DFT results

gaseous TaCl3I, name: trichloroiodotantalum by ωB97M-V without VV10//ωB97X-D3(BJ) → dipole moment μ 0.33 D